Within r²SCAN + transition-state theory, oxygen vacancy (V_O) in amorphous InGaZnO4 quenched at 3 K/ps (number of atoms: 168, sample index: 4) (remark: a learned potential made the glass; not checked against measurements) is found to have a lg(D / cm² s⁻¹) at 100 °C for q = +2 of -29.8, a lg(D / cm² s⁻¹) at 200 °C for q = +2 of -23.4, a lg(D / cm² s⁻¹) at 300 °C for q = +2 of -19.3 and a lg(D / cm² s⁻¹) at 400 °C for q = +2 of -16.4. Within transition-state theory on r²SCAN+rVV10 (no better than guessing on published processes), the initial uptake of SiH3Cl with no inhibitor on bare Si(100), with buckled dimers (p(2×2)) versus amorphous Si2N2O with 1.7 NH2, 3.4 OH and 3.4 NH per nm² (precursor supplied at 10 Pa) (remark: this method missed its lab check on sticking probabilities; first steps on ideal surfaces, not a film's selectivity; one patch of a glass that a learned potential made; the slab has a lower form; this approach missed its lab check on selectivity) is found to have a log10 uptake rate ratio (bare Si to Si2N2O) at 400 °C of 4.5, a log10 uptake rate ratio (bare Si to Si2N2O) at 500 °C of 3.9 and a log10 uptake rate ratio (bare Si to Si2N2O) at 600 °C of 3.1. Within PBEsol ΔSCF on r²SCAN geometries, H at an interstitial site (H_i) in 2H-tungsten diselenide (2H polytype, at the measured lattice, charge +1, atom: Se with 3 W at 2.53 to 2.55 Å, 2.6 Å from the defect) (remark: such values missed their lab check, which had only other elements) is found to have a binding-energy shift of the Se 3d photoemission peak from its position in the defect-free material of 0.45 eV. Within r²SCAN+rVV10, the reaction Si-O + NH3 → Si-NH2 + H-O of one molecule with one Si-O bond in amorphous SiO2 (at one 1.61 Å bond picked as typical, with the attacked Si bonded to 4 O, and the leaving O to 2 Si at an angle of 158° to the bond) (remark: this method missed its lab check on reaction energies; a learned potential made the glass) is found to have a ΔrG at 25 °C and gas partial pressures of 1 bar each of 1.51 eV, a ΔrG at 400 °C and gas partial pressures of 1 bar each of 2.12 eV and a ΔrG at 900 °C and gas partial pressures of 1 bar each of 2.88 eV. Within a mean-field microkinetic model on RPBE//rev-vdW-DF2 (worse than guessing on published processes), thermal-mode ALD Mo on Mo(110) (precursor: Mo(CH2CHCHCH2)3, co-reactant: O2) (doses: 10 Pa for 2 s then 100 Pa for 10 s, with 5 s purges) (remark: this model missed its lab check; depends on steps whose barriers are unknown; the precursor already loosens a ligand as it lands; the model has no sink for the precursor's carbon, so any that stays limits growth; saturation is unsure, as dense layers rebuild the surface; no growth of Mo, with solid Mo4O11 favoured; that may be false, as this functional puts deposition too far uphill) is found to have a net Mo GPC at 100 °C of 0.00 atoms/nm² and a net Mo GPC at 200 °C of 0.00 atoms/nm². InPdLi2 (space group F-43m) (r2SCAN-relaxed structure) was studied in r²SCAN, where its specific Sharvin conductance, (001) plane equals 0.850 ×10¹⁵ S/m², its specific Sharvin conductance, (110) plane equals 0.810 ×10¹⁵ S/m² and its specific Sharvin conductance, (111) plane equals 0.832 ×10¹⁵ S/m². Pd_Si–V_Si defect complex in PdSi (palladium monosilicide) (space group Pnma) was studied in RPBE (remark: the same calculation in r2SCAN missed its lab check on diffusion in compounds), where its migration energy along the b axis equals 0.54 eV, its E_f + Em for diffusion along [010], stoichiometric crystal at 300 °C equals 3.04 eV and its migration barrier along the b axis relative to the lowest metastable state on the path equals 0.32 eV. Within BEEF-vdW on rev-vdW-DF2 geometries, an ordered monolayer of the amine C18H39N (R-NH2 → RNH2*, R = octadecyl) on bare (100)-oriented copper surface (4.51 molecules/nm², 2 per cell) (remark: this kind of calculation missed its lab check; such changes were mostly too negative) is found to have a ΔΦ of -2.61 eV. Within r²SCAN+rVV10, the reaction [C4H7O]* + Ru(EtCp)2 → EtCp* + [C4H7O]Ru(EtCp)* (Ru(EtCp)2 = bis(ethylcyclopentadienyl)ruthenium) at a full inhibitor layer of butanal (bound by butanal → C4H7O* + ½ H2; 6.1 per nm²) on Co (0001), bare (lateral cell area: 1.47 nm²) (remark: not checked against measurements; a structure isn't fully relaxed; a surface atom is drawn up, over an unknown barrier; from a constrained structure, not a true saddle) is found to have an energy of the transition state with respect to the separated reactants of 8.13 eV and an Ea from the adsorbed state of 8.64 eV. Within harmonic transition-state theory on RPBE//rev-vdW-DF2, scission of surface-bound Co(CO)2(NO) into surface-bound Co(CO)(NO) and CO on the Al/Co termination of CoAl(110) is found to have a log10 kf(200 °C) in s⁻¹ of 9.6, a log10 kf(300 °C) in s⁻¹ of 10.1, a log10 kf(400 °C) in s⁻¹ of 10.5 and a base-10 logarithm of the per-site reverse rate constant in s⁻¹ at 300 °C and unit coverages of 8.4. Within HSE06, a F–N defect pair (F_i–N_C) in 4H-silicon carbide (space group P63mc) (4H polytype, charge +1, spin 1/2, on the quasi-cubic site of C, about Cs symmetry, nucleus: Si with 4 C at 1.87 to 1.91 Å, 2.44 Å from the atom with the most spin) (remark: this charge is never the stable one; the isotropic part lacks core polarization) is found to have a smallest-magnitude principal value of the ²⁹Si hyperfine tensor of -20.6 MHz, a ²⁹Si hyperfine parameter A2 (principal values ordered by magnitude) of -20.7 MHz and a ²⁹Si HF tensor principal value Aii (largest in magnitude) of -21.5 MHz. Hf-site Lu (Lu_Hf) in baddeleyite-type hafnium oxide (lowest-energy structure taken separately for each charge) was studied in DD-r²SCAN (remark: not checked against measurements), where its minimum principal component of the elastic dipole tensor, charge state -1, Fermi level at the valence band maximum (positive for expansion) equals 5.2 eV, its intermediate principal value of the elastic dipole tensor (positive = expansive) for charge state -1, Fermi level at the VBM equals 6.5 eV and its maximum principal elastic dipole, charge -1, EF − E_VBM = 0 (positive for expansion) equals 10.9 eV.